Within HSE06+D3(BJ), HfSn2Te6 in R-3 (at 2 GPa) is found to have a computed band gap of 0.00 eV.